Computed values

Q: What does HSE06-D3(BJ)//r2SCAN+rVV10 give for the reaction H(g) + Cl* → HCl(g) (abstraction by a radical) at a surface Si atom that is rebonded to a step on Si(001)-(2×1):Cl with rebonded SB steps (surface supercell of 4.73 nm²) (remark: not checked against measurements)?
A: The ΔE_ads before reaction (negative if bound) is -0.03 eV, the energy of the separated products relative to the separated reactants is -0.33 eV, the energy of the adsorbed products relative to the separated reactants, before desorption is -0.50 eV and the energy of desorption of the gaseous product is 0.17 eV.

Q: What does r2SCAN+rVV10 give for the etch step (*O)2SiF(OH) + HF(g) → (*O)2SiF2 + H2O(g) (HF replacing OH) on a-SiO2, surface OH number density = 4.1 per nm² (1.45 nm² cell, Si site starting with one 1.59 Å bond to F and 1.59, 1.61 and 1.63 Å bonds to O) (remark: not checked against measurements; one patch of a glass that a learned potential made; one site of one small amorphous model; the reference surface relaxed to a lower form; the surface is metastable, as it has a lower form)?
A: The adsorption energy of the reactant in the initial state, negative when bound is -0.52 eV, the ΔE (separated reactants → separated products) is -0.29 eV, the ΔE from separated reactants to adsorbed products, prior to desorption is -0.63 eV and the ΔE_des of the gaseous product is 0.34 eV.

Q: What does rev-vdW-DF2//r2SCAN+rVV10 give for the etch step (*N)2Si(OH)2 + H2O(g) → (*N)Si(OH)3 + *NH (H2O breaking the Si-N back bond; once the site has reacted with 1 H2O; the site also has a dative bond to *NH2) on β-Si3N4(0001) with surface densities of 6.0 NH2/nm² and 6.0 NH/nm² (cell area 1.50 nm²) (remark: not checked against measurements)?
A: The adsorption energy of the reactant in the initial state, negative when bound is -0.55 eV.

Q: What does ωB97M-V//r2SCAN+rVV10 give for the reaction In(CH3)3(g) → In(CH3)2* + CH3* (dissociative adsorption; In(CH3)2 goes to the N rest atom and CH3 to the Ga adatom) at an adatom and the nearest rest atom (bare Ga and bare N) on clean GaN(000-1)-2×2 with Ga adatoms (1.05 nm² cell) (remark: not checked against measurements)?
A: The ΔE_ads before reaction (negative if bound) is -2.75 eV and the E(product) − E(separated reactants) is -3.99 eV.

Q: What does r2SCAN+rVV10 give for the ligand transfer O* + SiF4 → O-SiF3* + F*, which hands F to a top Al atom (originally bonded to 3 O) on bare a-Al2O3 (cell area 1.11 nm²) (remark: not checked against measurements; one patch of a glass that a learned potential made)?
A: The adsorption energy of the reactant in the initial state, negative when bound is -2.14 eV, the energy of the product relative to the separated reactants is -2.16 eV and the minimum ΔE_rxn over the sites sampled (separated reactants → product) is -2.24 eV.

Q: What does rev-vdW-DF2//r2SCAN+rVV10 give for the reaction CBr4(g) → CBr3* + Br* (dissociative adsorption; CBr3 goes to the As atom and Br to the Al atom) at two bonded surface atoms (bare Al and bare As) on clean AlAs(110) (1.36 nm² cell) (remark: not checked against measurements)?
A: The ΔE_ads before reaction (negative if bound) is -0.69 eV and the E(product) − E(separated reactants) is -2.55 eV.

Task: estimate the rev-vdW-DF2//r2SCAN+rVV10 result for the reaction PH3(g) → PH2* + H* (dissociative adsorption) at the two atoms of one dimer (bare Si and bare Si) on bare Si(001)-2×1 surface with one C atom occupying the closest equivalent top-layer position that has no bond to the site (surface supercell of 2.36 nm²) (remark: not checked against measurements).
Answer: ΔE_ads before reaction (negative if bound) -1.11 eV and E(product) − E(separated reactants) -2.16 eV

Task: estimate the rev-vdW-DF2//r2SCAN+rVV10 result for the reaction Ge2H6(g) → Ge2H5* + H* (dissociative adsorption; Ge2H5 goes to the Ge atom and H to the Si atom) at the two atoms of one dimer (bare Si and bare Ge) on otherwise H-terminated Si(001)-(2×1) (surface supercell of 2.36 nm²) (remark: not checked against measurements).
Answer: ΔE_ads before reaction (negative if bound) -0.50 eV and E(product) − E(separated reactants) -2.15 eV

Task: estimate the HSE06-D3(BJ)//r2SCAN+rVV10 result for the ligand transfer O* + SF4 → O-SF3* + F*, which hands F to a top Mg atom (originally bonded to 5 O) on (100)-oriented MgO with a clean surface (cell area 1.41 nm²) (remark: not checked against measurements).
Answer: adsorption energy of the reactant in the initial state, negative when bound -1.34 eV, energy of the product relative to the separated reactants -0.94 eV and minimum ΔE_rxn over the sites sampled (separated reactants → product) -1.10 eV

Q: What does RPBE//r2SCAN+rVV10 give for the reaction H(g) + Cl* → HCl(g) (abstraction by a radical) at a surface Ge atom on Cl-covered Ge(110) (1.36 nm² cell) (remark: not checked against measurements; includes the strain of a crowded layer)?
A: The ΔE_ads before reaction (negative if bound) is 0.03 eV, the energy of the separated products relative to the separated reactants is -2.05 eV, the energy of the adsorbed products relative to the separated reactants, before desorption is -1.98 eV and the energy of desorption of the gaseous product is -0.08 eV.

Task: estimate the ωB97M-V//r2SCAN+rVV10 result for the etch step HBr(g) → Br (on 1 Hf) + H (on 1 O) (HBr splitting its H-Br bond, starting over Hf and O) on hydroxylated monoclinic HfO2(-111) with 2.3×10¹⁴ terminal and 2.3×10¹⁴ bridging OH/cm² (cell area 1.31 nm²) (remark: not checked against measurements).
Answer: adsorption energy of the reactant in the initial state, negative when bound -0.55 eV and energy of the product relative to the separated reactants -1.72 eV